Calculated properties

formula; space group; case; functional; remark; formation enthalpy [eV]
barium silver gallium germanide Ba2AgGa4Ge3; No. 115; neutral Ga self-interstitial, 30-atom supercell, referenced to the pure elements; DFT (LDA); doubtful: it includes the strain energy of another functional's geometry; 0.99
Si3Ge2Sn; No. 119; neutral missing Si atom (next to 2 Ge and 2 Si), 30-atom supercell, referenced to the pure elements; TM; doubtful: it includes the strain energy of another functional's geometry; 0.92
magnesium cadmium sulfide MgCd2S3; No. 8; neutral missing S atom (site 3 of 6), 36-atom supercell, referenced to the pure elements; DFT-r2SCAN; -; 3.25
Ca3Sn intermetallic; No. 194; neutral missing Sn atom, 24-atom supercell, Sn-rich conditions; r2SCAN+SOC; -; 4.21